{"formula": "α-CaF₂", "case": "Pd substitutional on Ca", "xc": "DD-RSH-CAM", "remark": "this charge state isn't settled", "minimum Pd–F interatomic distance in charge state +4 [Å]": 1.85, "displacement of Pd from the lattice site in charge state +4 [Å]": 0.01, "minimum Pd–F interatomic distance in charge state +2 [Å]": 1.87, "displacement of Pd from the lattice site in charge state +2 [Å]": 0.00, "minimum Pd–F interatomic distance in charge state +1 [Å]": 2.17, "displacement of Pd from the lattice site in charge state +1 [Å]": 0.01}